{"formula": "ZrWO4", "sg": "#141", "xc": "r2SCAN+U", "magnetic moment per atom [μB per atom]": 0.33}
{"formula": "Bi2FeGaO6", "sg": "#8", "xc": "r2SCAN+U", "magnetic moment per atom [μB per atom]": 0.00}
{"formula": "ScFe4Al", "sg": "F-43m", "xc": "r2SCAN", "magnetic moment per atom [μB per atom]": 1.42}
{"formula": "Sr2Pb2YCu3O8", "sg": "#53", "xc": "r2SCAN", "magnetic moment per atom [μB per atom]": 0.00}
{"formula": "Hf2VAuC", "sg": "#123", "xc": "r2SCAN", "magnetic moment per atom [μB per atom]": 0.00}
{"formula": "VRh4CuGa2", "sg": "#123", "xc": "r2SCAN", "magnetic moment per atom [μB per atom]": 0.09}
{"formula": "Sr10CuRu4O20", "sg": "I4/m", "xc": "r2SCAN+U", "magnetic moment per atom [μB per atom]": 0.03}
{"formula": "UH8C14O6", "sg": "#12", "xc": "r2SCAN+rVV10", "magnetic moment per atom [μB per atom]": 0.00}
{"formula": "ZrMn6Ge6", "sg": "#71", "xc": "r2SCAN", "magnetic moment per atom [μB per atom]": 1.05}
{"formula": "rhombohedral CoZrF6", "xc": "r2SCAN+U", "magnetic moment per atom [μB per atom]": 0.00}
{"formula": "LiTlOsCl6", "sg": "#163", "xc": "r2SCAN+rVV10", "magnetic moment per atom [μB per atom]": 0.00}
{"formula": "Sc6Fe2Pd", "sg": "#71", "xc": "r2SCAN", "magnetic moment per atom [μB per atom]": 0.00}